Computed values

A nearest-neighbor V_{Mg}–Na_{Mg} pair in MgO (magnesia) (charge -1, spin 1, about C2v symmetry, nucleus: O with 6 Mg at 2.09 to 2.16 Å, 2.78 Å from the atom with the most spin, mean of 2 alike) was studied in HSE06, where its ¹⁷O A-tensor eigenvalue of smallest magnitude equals 1.28 MHz, its intermediate-magnitude principal value of the ¹⁷O hyperfine tensor equals 1.31 MHz, its principal component of A(¹⁷O) with the largest absolute value equals -16.4 MHz and its core spin-polarisation contribution to A_iso(¹⁷O) equals 4.88 MHz.

A nearest-neighbor F_{O}–C_{O} pair in alpha-aluminium oxide (charge 0, spin 1/2, about C1 symmetry, nucleus: O with 4 Al at 1.88 to 1.98 Å, 2.66 Å from the atom with the most spin) was studied in HSE06, where its ¹⁷O A-tensor eigenvalue of smallest magnitude equals -28.4 MHz, its intermediate-magnitude principal value of the ¹⁷O hyperfine tensor equals -28.4 MHz, its principal component of A(¹⁷O) with the largest absolute value equals -47.7 MHz and its core spin-polarisation contribution to A_iso(¹⁷O) equals 4.63 MHz.

Within HSE06, a nearest-neighbor Na_{Zn}–Cu_{Zn} pair in ZnO (zinc(II) oxide) (charge -1, spin 1/2, about Cs symmetry, nucleus: O with 3 Zn at 1.95 to 1.97 Å and 1 Cu at 2.00 Å, 2.0 Å from the atom with the most spin, mean of 2 alike) is found to have a ¹⁷O A-tensor eigenvalue of smallest magnitude of -10.6 MHz, an intermediate-magnitude principal value of the ¹⁷O hyperfine tensor of -11.0 MHz, a principal component of A(¹⁷O) with the largest absolute value of -33.8 MHz and a core spin-polarisation contribution to A_iso(¹⁷O) of 5.67 MHz.

Be_{Zr} in monoclinic zirconium oxide (charge -1, spin 1/2, about C1 symmetry, nucleus: O with 3 Zr at 2.10 to 2.20 Å and 1 O at 2.19 Å, 2.19 Å from the atom with the most spin) was studied in HSE06 (remark: this charge is never the stable one), where its ¹⁷O A-tensor eigenvalue of smallest magnitude equals -2.84 MHz, its intermediate-magnitude principal value of the ¹⁷O hyperfine tensor equals -3.67 MHz, its principal component of A(¹⁷O) with the largest absolute value equals -160 MHz and its core spin-polarisation contribution to A_iso(¹⁷O) equals 45.1 MHz.

Sn_{Y} in cubic yttrium(III) oxide (space group Ia-3) (charge 0, spin 1/2, on the Y site with 6 O at a mean 2.28 Å, about S6 symmetry, nucleus: O with 3 Y at 2.26 to 2.33 Å and 1 Sn at 2.27 Å, 2.27 Å from the atom with the most spin, mean of 6 alike) was studied in HSE06 (remark: this charge is never the stable one), where its ¹⁷O A-tensor eigenvalue of smallest magnitude equals -62.7 MHz, its intermediate-magnitude principal value of the ¹⁷O hyperfine tensor equals -62.9 MHz, its principal component of A(¹⁷O) with the largest absolute value equals -96.6 MHz and its core spin-polarisation contribution to A_iso(¹⁷O) equals 8.19 MHz.

A nearest-neighbor V_{O}–V_{O} pair in rutile germanium oxide (space group P42/mnm) (charge +1, spin 1/2, about C2h symmetry, nucleus: O with 3 Ge at 1.85 to 1.95 Å, 3.42 Å from the atom with the most spin, mean of 4 alike) was studied in HSE06, where its ¹⁷O A-tensor eigenvalue of smallest magnitude equals -1.61 MHz, its intermediate-magnitude principal value of the ¹⁷O hyperfine tensor equals -1.72 MHz, its principal component of A(¹⁷O) with the largest absolute value equals -2.82 MHz and its core spin-polarisation contribution to A_iso(¹⁷O) equals 0.20 MHz.

Ta on Hf's site next to interstitial H in monoclinic HfO2 (space group P21/c) (charge +1, spin 1/2, about C1 symmetry, nucleus: O with 1 Ta at 2.09 Å and 3 Hf at 2.15 to 2.26 Å, 2.09 Å from the atom with the most spin) was studied in HSE06 (remark: this charge is never the stable one), where its ¹⁷O A-tensor eigenvalue of smallest magnitude equals 5.70 MHz, its intermediate-magnitude principal value of the ¹⁷O hyperfine tensor equals 7.76 MHz, its principal component of A(¹⁷O) with the largest absolute value equals -14.9 MHz and its core spin-polarisation contribution to A_iso(¹⁷O) equals 3.94 MHz.

Ir_{In} in cubic indium sesquioxide (charge +1, spin 1/2, on the In site with 6 O at a mean 2.18 Å, about Ci symmetry, nucleus: O with 4 In at 2.11 to 2.24 Å, 4.07 Å from the atom with the most spin, mean of 2 alike) was studied in HSE06, where its ¹⁷O A-tensor eigenvalue of smallest magnitude equals -2.58 MHz, its intermediate-magnitude principal value of the ¹⁷O hyperfine tensor equals -2.74 MHz, its principal component of A(¹⁷O) with the largest absolute value equals -8.22 MHz and its core spin-polarisation contribution to A_iso(¹⁷O) equals 1.47 MHz.

Within HSE06, Y on Hf's site in HfZrO4 (space group Pc) (polar orthorhombic phase, Hf and Zr in alternate (001) planes, charge 0, spin 1/2, about C1 symmetry, nucleus: O with 2 Hf at 2.06 to 2.12 Å and 1 Zr at 2.18 Å, 2.7 Å from the atom with the most spin) (remark: a lower, rearranged state exists; the defect's images may have set the spin's place) is found to have a ¹⁷O A-tensor eigenvalue of smallest magnitude of 0.83 MHz, an intermediate-magnitude principal value of the ¹⁷O hyperfine tensor of 1.04 MHz, a principal component of A(¹⁷O) with the largest absolute value of -21.0 MHz and a core spin-polarisation contribution to A_iso(¹⁷O) of 6.10 MHz.